First-principles data

We ran DFT (r2SCAN) on skutterudite Rh2Ge3Se3 and found that its B/G ratio is 1.62, its longitudinal elastic wave velocity (vl) is 5.39 km/s, its transverse wave speed cT is 3.14 km/s, its average sound speed v_avg is 3.48 km/s, its T_Debye is 383 K and its κL,min is 0.89 W/m·K.

We ran DFT (r2SCAN) on the Hf-Ti-Ru compound HfTi3Ru4 (Pmmm, No. 47) (remark: metallic, and in good metals electrons carry most of the heat) and found that its B/G ratio is 1.95, its longitudinal elastic wave velocity (vl) is 6.11 km/s, its transverse wave speed cT is 3.37 km/s, its average sound speed v_avg is 3.76 km/s, its T_Debye is 453 K and its κL,min is 1.2 W/m·K.

We ran DFT (r2SCAN) on CmIr2 (Fd-3m, No. 227) and found that its B/G ratio is 2.44, its longitudinal elastic wave velocity (vl) is 4.09 km/s, its transverse wave speed cT is 2.10 km/s, its average sound speed v_avg is 2.36 km/s, its T_Debye is 267 K and its κL,min is 0.67 W/m·K.

We ran DFT (r2SCAN) on Na4(AsO4)(OH) (Pnma, No. 62) and found that its B/G ratio is 1.73, its longitudinal elastic wave velocity (vl) is 5.46 km/s, its transverse wave speed cT is 3.12 km/s, its average sound speed v_avg is 3.46 km/s, its T_Debye is 447 K and its κL,min is 1.2 W/m·K.

When C10H14CdN4O4 (P-1, No. 2) is calculated with r²SCAN+rVV10, the B/G ratio is 2.72, the longitudinal elastic wave velocity (vl) is 3.25 km/s, the transverse wave speed cT is 1.61 km/s, the average sound speed v_avg is 1.81 km/s, the T_Debye is 256 K and the κL,min is 0.81 W/m·K.

We ran DFT (r2SCAN) on the La-Mg-Pd-Cu compound LaMgPdCu (R3m, No. 160) (remark: metallic, and in good metals electrons carry most of the heat) and found that its B/G ratio is 2.59, its longitudinal elastic wave velocity (vl) is 3.93 km/s, its transverse wave speed cT is 1.98 km/s, its average sound speed v_avg is 2.22 km/s, its T_Debye is 238 K and its κL,min is 0.57 W/m·K.

When CaInP (calcium indium phosphide) (P4/nmm, No. 129) is calculated with r²SCAN+rVV10 (remark: metallic, and in good metals electrons carry most of the heat), the B/G ratio is 1.60, the longitudinal elastic wave velocity (vl) is 4.60 km/s, the transverse wave speed cT is 2.68 km/s, the average sound speed v_avg is 2.98 km/s, the T_Debye is 301 K and the κL,min is 0.64 W/m·K.

We ran DFT (r2SCAN) on YAgSeS (Cmm2, No. 35) and found that its B/G ratio is 2.16, its longitudinal elastic wave velocity (vl) is 4.37 km/s, its transverse wave speed cT is 2.33 km/s, its average sound speed v_avg is 2.61 km/s, its T_Debye is 272 K and its κL,min is 0.62 W/m·K.

We ran DFT (r2SCAN) on NbO2 (niobium oxide) (I41/a, No. 88) and found that its B/G ratio is 2.58, its longitudinal elastic wave velocity (vl) is 7.68 km/s, its transverse wave speed cT is 3.88 km/s, its average sound speed v_avg is 4.35 km/s, its T_Debye is 570 K and its κL,min is 1.7 W/m·K. Experiment gives NbO2 (low-temperature phase (distorted rutile), I41/a) a Debye temperature of 596 K (from elastic constants). Experiment gives NbO2 (tetragonal, I41/a) a longitudinal speed of sound of 7.832 km/s (296 K, Hill average from single-crystal constants, ultrasonic pulse) and a transverse speed of sound of 4.041 km/s (296 K, Hill average from single-crystal constants, ultrasonic pulse).

We ran DFT (r2SCAN) on the Yb-Ni-Cu compound YbNiCu4 (F-43m, No. 216) (remark: metallic, and in good metals electrons carry most of the heat) and found that its B/G ratio is 2.80, its longitudinal elastic wave velocity (vl) is 4.26 km/s, its transverse wave speed cT is 2.09 km/s, its average sound speed v_avg is 2.35 km/s, its T_Debye is 293 K and its κL,min is 0.82 W/m·K.

When Sc8RhZn2 (C2/m) is calculated with DFT (r2SCAN) (remark: metallic, and in good metals electrons carry most of the heat), the B/G ratio is 2.38, the longitudinal elastic wave velocity (vl) is 5.17 km/s, the transverse wave speed cT is 2.68 km/s, the average sound speed v_avg is 3.00 km/s, the T_Debye is 324 K and the κL,min is 0.77 W/m·K.

We ran DFT (r2SCAN) on AgGe2SiAs4 (Fmm2) (remark: metallic, and in good metals electrons carry most of the heat) and found that its B/G ratio is 2.30, its longitudinal elastic wave velocity (vl) is 4.24 km/s, its transverse wave speed cT is 2.23 km/s, its average sound speed v_avg is 2.49 km/s, its T_Debye is 259 K and its κL,min is 0.59 W/m·K.

We ran DFT (r2SCAN) on the Y-Zr-Cu compound Y2ZrCu (P4/mmm, No. 123) (remark: metallic, and in good metals electrons carry most of the heat) and found that its B/G ratio is 1.95, its longitudinal elastic wave velocity (vl) is 4.38 km/s, its transverse wave speed cT is 2.42 km/s, its average sound speed v_avg is 2.69 km/s, its T_Debye is 278 K and its κL,min is 0.61 W/m·K.

When Fr6SnCl8 (francium tin chloride) (R-3, No. 148) is calculated with r²SCAN+rVV10, the B/G ratio is 3.45, the longitudinal elastic wave velocity (vl) is 2.19 km/s, the transverse wave speed cT is 1.00 km/s, the average sound speed v_avg is 1.13 km/s, the T_Debye is 99 K and the κL,min is 0.20 W/m·K.

When VFeSi (vanadium iron silicide) (Pnma, No. 62) is calculated with DFT (r2SCAN) (remark: metallic, and in good metals electrons carry most of the heat), the B/G ratio is 1.95, the longitudinal elastic wave velocity (vl) is 6.93 km/s, the transverse wave speed cT is 3.82 km/s, the average sound speed v_avg is 4.26 km/s, the T_Debye is 548 K and the κL,min is 1.5 W/m·K.

When the Ca-Cu-Sn compound CaCu9Sn4 (I4/mcm, No. 140) is calculated with DFT (r2SCAN) (remark: metallic, and in good metals electrons carry most of the heat), the B/G ratio is 2.16, the longitudinal elastic wave velocity (vl) is 4.63 km/s, the transverse wave speed cT is 2.48 km/s, the average sound speed v_avg is 2.77 km/s, the T_Debye is 326 K and the κL,min is 0.83 W/m·K.

When the Rh-Pd-Cu compound RhPd2Cu5 (I4/mmm, No. 139) is calculated with DFT (r2SCAN) (remark: metallic, and in good metals electrons carry most of the heat), the B/G ratio is 3.75, the longitudinal elastic wave velocity (vl) is 4.83 km/s, the transverse wave speed cT is 2.14 km/s, the average sound speed v_avg is 2.42 km/s, the T_Debye is 308 K and the κL,min is 0.93 W/m·K.

When Rh3Pd2B2 (rhodium palladium boride) (C2/m, No. 12) is calculated with DFT (r2SCAN) (remark: metallic, and in good metals electrons carry most of the heat), the B/G ratio is 3.15, the longitudinal elastic wave velocity (vl) is 5.38 km/s, the transverse wave speed cT is 2.54 km/s, the average sound speed v_avg is 2.86 km/s, the T_Debye is 371 K and the κL,min is 1.1 W/m·K.

When Y2Ir12P7 (yttrium iridium phosphide) (P-3, No. 147) is calculated with DFT (r2SCAN) (remark: metallic, and in good metals electrons carry most of the heat), the B/G ratio is 3.85, the longitudinal elastic wave velocity (vl) is 4.71 km/s, the transverse wave speed cT is 2.07 km/s, the average sound speed v_avg is 2.34 km/s, the T_Debye is 284 K and the κL,min is 0.82 W/m·K.

When Ag2O3 (silver oxide) (Fdd2, No. 43) is calculated with DFT (r2SCAN), the B/G ratio is 2.44, the longitudinal elastic wave velocity (vl) is 4.57 km/s, the transverse wave speed cT is 2.35 km/s, the average sound speed v_avg is 2.64 km/s, the T_Debye is 338 K and the κL,min is 0.96 W/m·K.

We ran DFT (r2SCAN) on the Sr-Fe-In compound SrFe2In9 (P6/mmm, No. 191) (remark: metallic, and in good metals electrons carry most of the heat) and found that its B/G ratio is 1.97, its longitudinal elastic wave velocity (vl) is 3.41 km/s, its transverse wave speed cT is 1.88 km/s, its average sound speed v_avg is 2.09 km/s, its T_Debye is 216 K and its κL,min is 0.48 W/m·K.

When NiCoO3 (nickel cobalt oxide) (P-1, No. 2) is calculated with r²SCAN+U, the B/G ratio is 1.90, the longitudinal elastic wave velocity (vl) is 7.65 km/s, the transverse wave speed cT is 4.25 km/s, the average sound speed v_avg is 4.74 km/s, the T_Debye is 674 K and the κL,min is 2.1 W/m·K.

We ran DFT (r2SCAN) on Ba2Pd6SiB (R-3m, No. 166) (remark: metallic, and in good metals electrons carry most of the heat) and found that its B/G ratio is 5.69, its longitudinal elastic wave velocity (vl) is 3.91 km/s, its transverse wave speed cT is 1.47 km/s, its average sound speed v_avg is 1.67 km/s, its T_Debye is 186 K and its κL,min is 0.53 W/m·K.

When La3RhPdPtSn3 (P-6) is calculated with DFT (r2SCAN) (remark: metallic, and in good metals electrons carry most of the heat), the B/G ratio is 2.15, the longitudinal elastic wave velocity (vl) is 4.12 km/s, the transverse wave speed cT is 2.21 km/s, the average sound speed v_avg is 2.47 km/s, the T_Debye is 256 K and the κL,min is 0.58 W/m·K.

When the Ca-Au-Al compound CaAuAl4 (Cmcm, No. 63) is calculated with DFT (r2SCAN) (remark: metallic, and in good metals electrons carry most of the heat), the B/G ratio is 1.63, the longitudinal elastic wave velocity (vl) is 5.42 km/s, the transverse wave speed cT is 3.15 km/s, the average sound speed v_avg is 3.50 km/s, the T_Debye is 389 K and the κL,min is 0.91 W/m·K.

We ran DFT (r2SCAN) on Tm2CdGe2 (thulium cadmium germanide) (P4/mbm, No. 127) (remark: metallic, and in good metals electrons carry most of the heat) and found that its B/G ratio is 1.56, its longitudinal elastic wave velocity (vl) is 4.13 km/s, its transverse wave speed cT is 2.43 km/s, its average sound speed v_avg is 2.69 km/s, its T_Debye is 289 K and its κL,min is 0.65 W/m·K.

We ran DFT (r2SCAN) on Rb4NaHg3F12 (rubidium sodium mercury fluoride) (Im-3m, No. 229) (remark: metallic, and in good metals electrons carry most of the heat) and found that its B/G ratio is 3.03, its longitudinal elastic wave velocity (vl) is 3.52 km/s, its transverse wave speed cT is 1.69 km/s, its average sound speed v_avg is 1.90 km/s, its T_Debye is 216 K and its κL,min is 0.56 W/m·K.

We ran DFT (r2SCAN) on the Sc-Ni-Ag compound Sc4NiAg3 (P4/mmm, No. 123) (remark: metallic, and in good metals electrons carry most of the heat) and found that its B/G ratio is 2.81, its longitudinal elastic wave velocity (vl) is 4.74 km/s, its transverse wave speed cT is 2.33 km/s, its average sound speed v_avg is 2.61 km/s, its T_Debye is 293 K and its κL,min is 0.74 W/m·K.

When the Hf-Ti-Mn-Co compound HfTiMnCo (P4mm, No. 99) is calculated with DFT (r2SCAN) (remark: metallic, and in good metals electrons carry most of the heat), the B/G ratio is 1.94, the longitudinal elastic wave velocity (vl) is 5.36 km/s, the transverse wave speed cT is 2.96 km/s, the average sound speed v_avg is 3.30 km/s, the T_Debye is 405 K and the κL,min is 1.1 W/m·K.

When the Mn-Co-Pt compound Mn3CoPt12 (P4/mmm, No. 123) is calculated with DFT (r2SCAN) (remark: metallic, and in good metals electrons carry most of the heat), the B/G ratio is 2.55, the longitudinal elastic wave velocity (vl) is 4.44 km/s, the transverse wave speed cT is 2.25 km/s, the average sound speed v_avg is 2.52 km/s, the T_Debye is 306 K and the κL,min is 0.82 W/m·K.

We ran DFT (r2SCAN) on the Sc-Pd-Sn compound Sc3Pd12Sn (P4/mmm, No. 123) (remark: metallic, and in good metals electrons carry most of the heat) and found that its B/G ratio is 2.74, its longitudinal elastic wave velocity (vl) is 4.88 km/s, its transverse wave speed cT is 2.41 km/s, its average sound speed v_avg is 2.71 km/s, its T_Debye is 322 K and its κL,min is 0.86 W/m·K.

When CuSn2TeS3 (R-3m, No. 166) is calculated with r²SCAN+rVV10, the B/G ratio is 2.28, the longitudinal elastic wave velocity (vl) is 3.88 km/s, the transverse wave speed cT is 2.04 km/s, the average sound speed v_avg is 2.28 km/s, the T_Debye is 235 K and the κL,min is 0.53 W/m·K.